* LaGaSe2 (Pm, No. 6): AMSET without the carriers' screening of phonons (r2SCAN's bands fitted to HSE06's, with spin-orbit coupling) share of polar phonons in the pure crystal's scattering of electrons at 900 K 97 %, ratio of the best axis's peak power factor with electrons at 900 K by AMSET to the worst axis's at that doping 17.3, peak power factor with electrons at 900 K by AMSET along the best axis 19.8 μW/(cm K²), conductivity with 10¹⁹ electrons per cm³ at 900 K by AMSET 29 S/cm, mobility with 10¹⁹ electrons per cm³ at 900 K by AMSET 18 cm²/(V s)
* AlThSbO6 (P312): AMSET without the carriers' screening of phonons (r2SCAN's bands fitted to HSE06's, with spin-orbit coupling) share of polar phonons in the pure crystal's scattering of electrons at 900 K 98 %, ratio of the best axis's peak power factor with electrons at 900 K by AMSET to the worst axis's at that doping 1.8, peak power factor with electrons at 900 K by AMSET along the best axis 2.0 μW/(cm K²), conductivity with 10¹⁹ electrons per cm³ at 900 K by AMSET 6 S/cm, mobility with 10¹⁹ electrons per cm³ at 900 K by AMSET 4 cm²/(V s)
* Zn5In2Te8 (I-4m2): AMSET without the carriers' screening of phonons (r2SCAN's bands fitted to HSE06's, with spin-orbit coupling) share of polar phonons in the pure crystal's scattering of electrons at 900 K 96 %, ratio of the best axis's peak power factor with electrons at 900 K by AMSET to the worst axis's at that doping 1.1, peak power factor with electrons at 900 K by AMSET along the best axis 11.7 μW/(cm K²), conductivity with 10¹⁹ electrons per cm³ at 900 K by AMSET 94 S/cm, mobility with 10¹⁹ electrons per cm³ at 900 K by AMSET 59 cm²/(V s)
* BeSnP2 (I-42d, No. 122): AMSET without the carriers' screening of phonons (r2SCAN's bands fitted to HSE06's, with spin-orbit coupling) share of polar phonons in the pure crystal's scattering of electrons at 900 K 86 %, ratio of the best axis's peak power factor with electrons at 900 K by AMSET to the worst axis's at that doping 1.1, peak power factor with electrons at 900 K by AMSET along the best axis 69.2 μW/(cm K²), conductivity with 10¹⁹ electrons per cm³ at 900 K by AMSET 74 S/cm, mobility with 10¹⁹ electrons per cm³ at 900 K by AMSET 46 cm²/(V s)
* MgSnP2 (I-42d, No. 122): AMSET without the carriers' screening of phonons (r2SCAN's bands fitted to HSE06's, with spin-orbit coupling) share of polar phonons in the pure crystal's scattering of electrons at 900 K 91 %, ratio of the best axis's peak power factor with electrons at 900 K by AMSET to the worst axis's at that doping 1.6, peak power factor with electrons at 900 K by AMSET along the best axis 47.4 μW/(cm K²), conductivity with 10¹⁹ electrons per cm³ at 900 K by AMSET 50 S/cm, mobility with 10¹⁹ electrons per cm³ at 900 K by AMSET 31 cm²/(V s)
* PbIn2S4 (Pnma, No. 62): AMSET without the carriers' screening of phonons (r2SCAN's bands fitted to HSE06's, with spin-orbit coupling) share of polar phonons in the pure crystal's scattering of electrons at 900 K 98 %, ratio of the best axis's peak power factor with electrons at 900 K by AMSET to the worst axis's at that doping 13.7, peak power factor with electrons at 900 K by AMSET along the best axis 8.8 μW/(cm K²), conductivity with 10¹⁹ electrons per cm³ at 900 K by AMSET 4 S/cm, mobility with 10¹⁹ electrons per cm³ at 900 K by AMSET 2 cm²/(V s)
* BaSnGe3O9 (P-6c2, No. 188): AMSET without the carriers' screening of phonons (r2SCAN's bands fitted to HSE06's, with spin-orbit coupling) share of polar phonons in the pure crystal's scattering of electrons at 900 K 99 %, ratio of the best axis's peak power factor with electrons at 900 K by AMSET to the worst axis's at that doping 1.5, peak power factor with electrons at 900 K by AMSET along the best axis 2.5 μW/(cm K²), conductivity with 10¹⁹ electrons per cm³ at 900 K by AMSET 9 S/cm, mobility with 10¹⁹ electrons per cm³ at 900 K by AMSET 6 cm²/(V s)
* AgMg2GaSe4 (I-42m, No. 121): AMSET without the carriers' screening of phonons (r2SCAN's bands fitted to HSE06's, with spin-orbit coupling) share of polar phonons in the pure crystal's scattering of electrons at 900 K 95 %, ratio of the best axis's peak power factor with electrons at 900 K by AMSET to the worst axis's at that doping 1.1, peak power factor with electrons at 900 K by AMSET along the best axis 4.9 μW/(cm K²), conductivity with 10¹⁹ electrons per cm³ at 900 K by AMSET 80 S/cm, mobility with 10¹⁹ electrons per cm³ at 900 K by AMSET 50 cm²/(V s)
* PbCu2O2 (C2/c, No. 15): AMSET without the carriers' screening of phonons (r2SCAN's bands fitted to HSE06's, with spin-orbit coupling) share of polar phonons in the pure crystal's scattering of electrons at 900 K 98 %, ratio of the best axis's peak power factor with electrons at 900 K by AMSET to the worst axis's at that doping 2.1, peak power factor with electrons at 900 K by AMSET along the best axis 5.9 μW/(cm K²), conductivity with 10¹⁹ electrons per cm³ at 900 K by AMSET 18 S/cm, mobility with 10¹⁹ electrons per cm³ at 900 K by AMSET 11 cm²/(V s)
* SrBiO3 (P21/c): AMSET without the carriers' screening of phonons (r2SCAN's bands fitted to HSE06's, with spin-orbit coupling) share of polar phonons in the pure crystal's scattering of electrons at 900 K 98 %, ratio of the best axis's peak power factor with electrons at 900 K by AMSET to the worst axis's at that doping 1.4, peak power factor with electrons at 900 K by AMSET along the best axis 7.7 μW/(cm K²), conductivity with 10¹⁹ electrons per cm³ at 900 K by AMSET 18 S/cm, mobility with 10¹⁹ electrons per cm³ at 900 K by AMSET 11 cm²/(V s)
* ScGaS3 (Cmc21, No. 36): AMSET without the carriers' screening of phonons (r2SCAN's bands fitted to HSE06's, with spin-orbit coupling) share of polar phonons in the pure crystal's scattering of electrons at 900 K 99 %, ratio of the best axis's peak power factor with electrons at 900 K by AMSET to the worst axis's at that doping 75.1, peak power factor with electrons at 900 K by AMSET along the best axis 17.3 μW/(cm K²), conductivity with 10¹⁹ electrons per cm³ at 900 K by AMSET 8 S/cm, mobility with 10¹⁹ electrons per cm³ at 900 K by AMSET 5 cm²/(V s)
* Sc2MoO6 (P42/mnm, No. 136): AMSET without the carriers' screening of phonons (r2SCAN's bands fitted to HSE06's, with spin-orbit coupling) share of polar phonons in the pure crystal's scattering of electrons at 900 K 99 %, ratio of the best axis's peak power factor with electrons at 900 K by AMSET to the worst axis's at that doping 1.7, peak power factor with electrons at 900 K by AMSET along the best axis 3.0 μW/(cm K²), conductivity with 10¹⁹ electrons per cm³ at 900 K by AMSET 1 S/cm, mobility with 10¹⁹ electrons per cm³ at 900 K by AMSET 1 cm²/(V s)